Simulation summary

detailed balance with unit sticking on optB88-vdW//rev-vdW-DF2 predicts that SiH3OC(CH3)(CHC(CH3)(O)) adsorbed on Si-terminated MnP-type RhSi(011) (axes b < a < c) (remark: the same calculation in rev-vdW-DF2 missed its lab check on binding energies; a lower, chelated state may have been missed) has a log10 of the rate constant for desorption in s⁻¹ at 200 °C of -2.6, a log10 of the rate constant for desorption in s⁻¹ at 300 °C of 1.2 and a log10 of the rate constant for desorption in s⁻¹ at 400 °C of 3.9. detailed balance with unit sticking on RPBE//rev-vdW-DF2 predicts that NH3 on the silicon-terminated PtSi(011) surface, Miller index referred to axes b < a < c (remark: the same calculation in rev-vdW-DF2 missed its lab check on binding energies) has a log10 of the rate constant for desorption in s⁻¹ at 200 °C of 8.5, a log10 of the rate constant for desorption in s⁻¹ at 300 °C of 9.7 and a log10 of the rate constant for desorption in s⁻¹ at 400 °C of 10.6. detailed balance with unit sticking on r²SCAN+rVV10//rev-vdW-DF2 gives CH3I adsorbed on Al-terminated γ-TiAl(110) (remark: the same calculation in rev-vdW-DF2 missed its lab check on binding energies; the slab's lower magnetic state isn't used) a log10 of the rate constant for desorption in s⁻¹ at 200 °C of 10.7, a log10 of the rate constant for desorption in s⁻¹ at 300 °C of 11.3 and a log10 of the rate constant for desorption in s⁻¹ at 400 °C of 11.7. detailed balance with unit sticking on rev-vdW-DF2 predicts that CH2CO on the silicon-terminated IrSi(011) surface, Miller index referred to axes b < a < c (remark: this method missed its lab check on binding energies) has a log10 of the rate constant for desorption in s⁻¹ at 200 °C of -2.6, a log10 of the rate constant for desorption in s⁻¹ at 300 °C of 1.0 and a log10 of the rate constant for desorption in s⁻¹ at 400 °C of 3.6. detailed balance with unit sticking on RPBE//rev-vdW-DF2 gives CH3CCH adsorbed on Si-terminated hexagonal MoSi2(10-11) (remark: the same calculation in rev-vdW-DF2 missed its lab check on binding energies) a log10 of the rate constant for desorption in s⁻¹ at 200 °C of 0.7, a log10 of the rate constant for desorption in s⁻¹ at 300 °C of 3.7 and a log10 of the rate constant for desorption in s⁻¹ at 400 °C of 5.8. detailed balance with unit sticking on optB88-vdW//rev-vdW-DF2 predicts that NO adsorbed on Al/Ir-terminated IrAl(110) (remark: the same calculation in rev-vdW-DF2 missed its lab check on binding energies) has a log10 of the rate constant for desorption in s⁻¹ at 200 °C of -3.4, a log10 of the rate constant for desorption in s⁻¹ at 300 °C of 0.0 and a log10 of the rate constant for desorption in s⁻¹ at 400 °C of 2.3. detailed balance with unit sticking on optB88-vdW//rev-vdW-DF2 predicts that the WBr5 adsorbate on W(110) (remark: the same calculation in rev-vdW-DF2 missed its lab check on binding energies; some starts fell apart, so it may be short-lived) has a log10 of the rate constant for desorption in s⁻¹ at 200 °C of -44.2, a log10 of the rate constant for desorption in s⁻¹ at 300 °C of -33.3 and a log10 of the rate constant for desorption in s⁻¹ at 400 °C of -25.8. detailed balance with unit sticking on rev-vdW-DF2 predicts that Si3H8 adsorbed on Ni/Si-terminated NiSi(010) (axes b < a < c) (remark: this method missed its lab check on binding energies; an adsorbate has partly split; some starts fell apart, so it may be short-lived) has a log10 of the rate constant for desorption in s⁻¹ at 200 °C of 1.1, a log10 of the rate constant for desorption in s⁻¹ at 300 °C of 4.1 and a log10 of the rate constant for desorption in s⁻¹ at 400 °C of 6.1. detailed balance with unit sticking on r²SCAN+rVV10//rev-vdW-DF2 gives the RhF5 adsorbate on Rh(111) (remark: the same calculation in rev-vdW-DF2 missed its lab check on binding energies; the slab's lower magnetic state isn't used) a log10 of the rate constant for desorption in s⁻¹ at 200 °C of -40.0, a log10 of the rate constant for desorption in s⁻¹ at 300 °C of -29.9 and a log10 of the rate constant for desorption in s⁻¹ at 400 °C of -22.8. detailed balance with unit sticking on optB88-vdW//rev-vdW-DF2 gives the MoOF4 adsorbate on Mo(110) (remark: the same calculation in rev-vdW-DF2 missed its lab check on binding energies) a log10 of the rate constant for desorption in s⁻¹ at 200 °C of -21.1, a log10 of the rate constant for desorption in s⁻¹ at 300 °C of -14.4 and a log10 of the rate constant for desorption in s⁻¹ at 400 °C of -9.7. detailed balance with unit sticking on r²SCAN+rVV10//rev-vdW-DF2 gives the CH2NH adsorbate on Ru(0001) (remark: the same calculation in rev-vdW-DF2 missed its lab check on binding energies) a log10 of the rate constant for desorption in s⁻¹ at 200 °C of -4.5, a log10 of the rate constant for desorption in s⁻¹ at 300 °C of -0.6 and a log10 of the rate constant for desorption in s⁻¹ at 400 °C of 2.1. detailed balance with unit sticking on rev-vdW-DF2 predicts that Hacac adsorbed on Al-terminated θ-CuAl2(001) (Hacac: acetylacetone (enol)) (remark: this method missed its lab check on binding energies) has a log10 of the rate constant for desorption in s⁻¹ at 200 °C of -1.3, a log10 of the rate constant for desorption in s⁻¹ at 300 °C of 2.3 and a log10 of the rate constant for desorption in s⁻¹ at 400 °C of 4.8. detailed balance with unit sticking on r²SCAN+rVV10//rev-vdW-DF2 predicts that Al(Me-amd)(C2H5)2 adsorbed on Al/Rh-terminated RhAl(110) (Me-amd: N,N'-dimethylacetamidinate) (remark: the same calculation in rev-vdW-DF2 missed its lab check on binding energies) has a log10 of the rate constant for desorption in s⁻¹ at 200 °C of -0.1, a log10 of the rate constant for desorption in s⁻¹ at 300 °C of 3.6 and a log10 of the rate constant for desorption in s⁻¹ at 400 °C of 6.2. detailed balance with unit sticking on optB88-vdW//rev-vdW-DF2 predicts that CoCl2 adsorbed on Co(0001) (remark: the same calculation in rev-vdW-DF2 missed its lab check on binding energies) has a log10 of the rate constant for desorption in s⁻¹ at 200 °C of -17.5, a log10 of the rate constant for desorption in s⁻¹ at 300 °C of -11.6 and a log10 of the rate constant for desorption in s⁻¹ at 400 °C of -7.4. detailed balance with unit sticking on RPBE//rev-vdW-DF2 predicts that adsorbed AlI(N(CH3)2)2 on the aluminum-terminated (110) surface of Al3Ta (remark: the same calculation in rev-vdW-DF2 missed its lab check on binding energies) has a log10 of the rate constant for desorption in s⁻¹ at 200 °C of 4.3, a log10 of the rate constant for desorption in s⁻¹ at 300 °C of 7.1 and a log10 of the rate constant for desorption in s⁻¹ at 400 °C of 8.9. detailed balance with unit sticking on rev-vdW-DF2 predicts that SiI4 adsorbed on Si-terminated C49-TiSi2(021) (axes a < c < b) (remark: this method missed its lab check on binding energies; some starts fell apart, so it may be short-lived) has a log10 of the rate constant for desorption in s⁻¹ at 200 °C of 10.9, a log10 of the rate constant for desorption in s⁻¹ at 300 °C of 11.9 and a log10 of the rate constant for desorption in s⁻¹ at 400 °C of 12.5. detailed balance with unit sticking on optB88-vdW//rev-vdW-DF2 predicts that Al(Me-amd)I2 adsorbed on Al/Co-terminated CoAl(110) (Me-amd: N,N'-dimethylacetamidinate) (remark: the same calculation in rev-vdW-DF2 missed its lab check on binding energies; an adsorbate has partly split) has a log10 of the rate constant for desorption in s⁻¹ at 200 °C of -16.7, a log10 of the rate constant for desorption in s⁻¹ at 300 °C of -10.6 and a log10 of the rate constant for desorption in s⁻¹ at 400 °C of -6.4. detailed balance with unit sticking on r²SCAN+rVV10//rev-vdW-DF2 gives SiI3OH on Si-terminated Mo3Si(110) (remark: the same calculation in rev-vdW-DF2 missed its lab check on binding energies) a log10 of the rate constant for desorption in s⁻¹ at 200 °C of -5.4, a log10 of the rate constant for desorption in s⁻¹ at 300 °C of -1.3 and a log10 of the rate constant for desorption in s⁻¹ at 400 °C of 1.5. detailed balance with unit sticking on optB88-vdW//rev-vdW-DF2 predicts that C2H2 on Si-terminated NiSi2(111) (remark: the same calculation in rev-vdW-DF2 missed its lab check on binding energies) has a log10 of the rate constant for desorption in s⁻¹ at 200 °C of -1.7, a log10 of the rate constant for desorption in s⁻¹ at 300 °C of 1.6 and a log10 of the rate constant for desorption in s⁻¹ at 400 °C of 3.9. detailed balance with unit sticking on rev-vdW-DF2 gives Ir(C2H4)2(acac) on Ir(211) (acac: acetylacetonate) (remark: this method missed its lab check on binding energies) a log10 of the rate constant for desorption in s⁻¹ at 200 °C of -14.2, a log10 of the rate constant for desorption in s⁻¹ at 300 °C of -8.2 and a log10 of the rate constant for desorption in s⁻¹ at 400 °C of -4.0. detailed balance with unit sticking on r²SCAN+rVV10//rev-vdW-DF2 gives CH3NH2* on ScSi(010) (Sc/Si termination, cell with c < a < b) (remark: the same calculation in rev-vdW-DF2 missed its lab check on binding energies; the program warned about an electronic state) a log10 of the rate constant for desorption in s⁻¹ at 200 °C of 3.8, a log10 of the rate constant for desorption in s⁻¹ at 300 °C of 5.8 and a log10 of the rate constant for desorption in s⁻¹ at 400 °C of 7.3. detailed balance with unit sticking on r²SCAN+rVV10//rev-vdW-DF2 gives adsorbed SiHBr3 on the silicon-terminated (210) surface of TiSi (indexed with b < c < a) (remark: the same calculation in rev-vdW-DF2 missed its lab check on binding energies; some starts fell apart, so it may be short-lived) a log10 of the rate constant for desorption in s⁻¹ at 200 °C of -1.1, a log10 of the rate constant for desorption in s⁻¹ at 300 °C of 2.0 and a log10 of the rate constant for desorption in s⁻¹ at 400 °C of 4.1. detailed balance with unit sticking on optB88-vdW//rev-vdW-DF2 predicts that Al(CH3CH(CH2)CH3)2(Me-amd) on Al/Ni-terminated NiAl(110) (Me-amd: N,N'-dimethylacetamidinate) (remark: the same calculation in rev-vdW-DF2 missed its lab check on binding energies) has a log10 of the rate constant for desorption in s⁻¹ at 200 °C of 4.2, a log10 of the rate constant for desorption in s⁻¹ at 300 °C of 7.1 and a log10 of the rate constant for desorption in s⁻¹ at 400 °C of 9.1. detailed balance with unit sticking on r²SCAN+rVV10//rev-vdW-DF2 predicts that Ru(dmbd)(CO)3 adsorbed on Al-terminated RuAl(100) (dmbd: 2,3-dimethylbutadiene) (remark: the same calculation in rev-vdW-DF2 missed its lab check on binding energies) has a log10 of the rate constant for desorption in s⁻¹ at 200 °C of 6.8, a log10 of the rate constant for desorption in s⁻¹ at 300 °C of 9.0 and a log10 of the rate constant for desorption in s⁻¹ at 400 °C of 10.6.